Calculated properties

According to HSE06 hybrid DFT, Au on Si's site in 3C-SiC (F-43m) (3C polytype, charge +2, spin 1/2, about C3v symmetry, nucleus: C with 3 Si at 1.88 to 1.91 Å and 1 Au at 2.09 Å, 3.45 Å from the atom with the most spin, mean of 3 alike) has a principal ¹³C hyperfine value (smallest in size) of -3.65 MHz, a principal ¹³C hyperfine value (middle in size) of -5.53 MHz, a principal ¹³C hyperfine value (largest in size) of 18.4 MHz and a core-polarization part of the isotropic ¹³C hyperfine coupling of -7.05 MHz. At the HSE06 hybrid DFT level, a substitutional Sn dopant neighboring a substitutional Mg dopant in cubic diamond (carbon) (charge +2, spin 1, about C3v symmetry, nucleus: C with 4 C at 1.53 to 1.55 Å, 2.37 Å from the atom with the most spin, mean of 3 alike) (remark: probably depends on the cell's size) shows a principal ¹³C hyperfine value (smallest in size) of 3.61 MHz, a principal ¹³C hyperfine value (middle in size) of 3.62 MHz, a principal ¹³C hyperfine value (largest in size) of 8.47 MHz and a core-polarization part of the isotropic ¹³C hyperfine coupling of -1.66 MHz.